First-principles data

At the DFT (PBE) level, ordered Zr0.25Ti0.75O2 (#115) (P = 16 GPa) shows a V/N of 11.4 A^3/atom.